Computed values

Compound  Space group  Functional  Remark  Energy of mixing from TaRuNiPt and TiRuNiPt in the Pmmm structure [meV/atom]
Pt$_2$Ni$_2$Ru$_2$TiTa  Cmmm, no. 65  vdW-DF2  doubtful: it includes the strain energy of another functional's geometry  -2.226